Calculated properties

## amorphous InGaZnO$_4$ cooled from the melt at 270 K/ps, O atom (bonded to 2 In and 1 Zn; 3.01 Å from the defect) at an O vacancy (charge 0; the missing O was bonded to 2 In and 1 Zn; nearest metals Zn at 1.7 Å, In at 1.8 Å, In at 2.3 Å, Ga at 3.2 Å and Ga at 3.2 Å)
r²SCAN results
remark: such values missed their lab check; a learned potential made the glass
quadrupole coupling C_Q of ¹⁷O: 6.05 MHz
field-gradient asymmetry η: 0.57

## Hf in place of Zr at the 180° domain wall on (010) in polar orthorhombic (Pca21) Hf0.5Zr0.5O2, with the tetragonal pattern reversed and the polar layers in register, which is locally Pbca, cations ordered in planes that alternate along c, charge 0, defect at (0.5, 0, 0.5) of the non-polar parent's cell, one defect per 53 Å² of wall
PBEsol on r2SCAN+rVV10 geometries results
remark: not checked against measurements
binding energy to the wall (positive if they attract): 0.005 eV
size of its energy difference between the two domains: 0.000 eV

## La-Pd-Pb compound LaPdPb in P$\bar{6}$2m, hexagonal, structure optimized with r2SCAN
LAK + Boltzmann transport with a constant mean free path results
remark: the same calculation in r2SCAN missed its lab check; so anisotropic that a polycrystal's value can lie far from the mean
apparent carrier density from the size of the mean Hall coefficient at 295 K: 1.44 ×10²² cm⁻³
Hall mobility at 295 K per nm of mean free path: 1.05 cm²/(V s)

## monoclinic HfO2 in P21/c, In on Hf's site
DD-RSH-CAM results
remark: a charge may not be stable; a further charge may be stable; this method missed its lab check
lowest stable charge: -3 e